DFT results

optB88-vdW on rev-vdW-DF2 geometries predicts that an ordered monolayer of the thiol C11H24OS (R-SH → RS* + H*, R = 11-hydroxyundecyl, H* on a surface anion) on bare Cu2O(111) (3.23 molecules per nm², 1 per cell) (remark: this kind of calculation missed its lab check; such changes were mostly too negative; a non-stoichiometric surface may be more stable; includes a rearrangement of the surface) has a work function change upon coating (vacuum level shift, no band bending) of -1.67 eV.

r²SCAN gives an O atom (bonded to 3 In and 1 Zn; 2.66 Å from the defect) at an O vacancy (charge +2; the missing O was bonded to 3 In and 1 Ga; nearest metals Ga at 2.2 Å, In at 2.3 Å, In at 2.4 Å, In at 2.5 Å and Zn at 3.2 Å) in amorphous In-Ga-Zn oxide (In:Ga:Zn = 3:1:2) (remark: such values missed their lab check; a learned potential made the glass) a ¹⁷O C_Q of -1.79 MHz and a quadrupolar asymmetry of 0.66.

r²SCAN predicts that an O vacancy–NH complex near the amorphous SiO2/amorphous InGaZnO4 interface (model 2) (distance from interface 1 into the amorphous InGaZnO4: 3.2 Å) (remark: one site in one model; the passivant doesn't stay bonded at the defect; includes a wider rearrangement of the stack; not checked against measurements) has an E_B vs. free NH radical, positive if bound, constant charge +1 of 4.22 eV.

transition-state theory on HSE06-D3(BJ)//r2SCAN+rVV10 gives the reaction SiCl4(g) + H* → SiCl3* + HCl(g) (exchange with a surface group; the two bonds swap partners) at a surface Si atom on H-covered Si(110) (surface supercell of 1.25 nm²) (remark: not checked against measurements; another reaction may be faster) a log10 of the rate coefficient in s⁻¹ for crossing the barrier out of the adsorbed state at 800 °C of 0.4 and a log10 of the rate coefficient in s⁻¹ for crossing the barrier out of the adsorbed state at 1000 °C of 2.4.